First-principles data

Rb3NaMo2O8 (No. 164), tantalum on the molybdenum site (TaMo), on 1 of 6 sublattice sites
functional: WC
remark: doubtful: it includes the strain energy of another functional's geometry
substitutional energy: 0.55 eV

half-Heusler ZrIrAs(110) surface, 12.9 Å thick film
functional: HSE06
theoretical minimum vertical band gap: 0.390 eV

In2MnZnF6 (Fm-3m)
functional: PBE0
theoretical largest energy gap near the Fermi level: 4.415 eV
theoretical E_LUMO − E_HOMO: 4.415 eV
maximum site-projected spin moment: 4.465 μ_B

PuCl3 (P63/m), La substituting for Pu, 1 in 6
functional: PBEsol
total spin magnetic moment of the cell: 25 μ_B
maximum site-projected spin moment: 4.741 μ_B

Ta4N5 (No. 87), iron on the tantalum site (FeTa), on 1 of 16 sublattice sites
functional: r2SCAN
density of states within about 0.4 eV of the Fermi energy: 0.183 states/eV per atom
degree of spin polarisation around EF: -7.96 %
total spin magnetic moment of the cell: 3.343 μ_B
maximum site-projected spin moment: 3.218 μ_B

Sr4Ca4SiGe3 (No. 107)
functional: r2SCAN
harmonic mean of the directional hole effective masses: 0.422 m0
SrCaGe–SrCaSi mixing energy (P4/nmm endmembers as reference): 0.016 meV atom⁻¹
νH: 0.252
longitudinal wave speed cL in a polycrystal: 4.277 km s⁻¹
transverse sound velocity vt of the polycrystalline aggregate: 2.464 km s⁻¹
Debye temperature from elastic wave velocities: 257.6 K

La2PtSn2 (C2/m)
functional: PBEsol
remark: without LO-TO splitting
highest Γ-point phonon frequency: 171 cm^-1

K3H2F(100) surface (No. 71), 7.7 Å thick film
functional: PBEsol
theoretical minimum vertical band gap: 2.978 eV

Pd6ZnSi (No. 139)
functional: HSE06
remark: doubtful: it includes the strain energy of another functional's geometry
formation energy from the elements: -0.53 eV atom⁻¹

chalcopyrite CuAlS2 (I-42d), Pd substituting for Al, 1 in 8
functional: DD-r²SCANH
remark: doubtful: the run may have ended in a false, metastable or unconverged electronic or spin state
theoretical largest energy gap near the Fermi level: 2.304 eV
theoretical E_LUMO − E_HOMO: 0.000 eV
total spin magnetic moment of the cell: 1 μ_B
maximum site-projected spin moment: 0.432 μ_B
expt.: undoped CuAlS2 (chalcopyrite, I-42d): band gap 3.49 eV

TiW2(001) surface (No. 139), 4.7 Å thick film
functional: HSE06
remark: doubtful
workfunction: 3.59 eV

TiVAl2 (P4/mmm), (110) surface, 9.6 Å film
functional: TM
density of states within about 0.2 eV of the Fermi energy: 0.770 states/eV per atom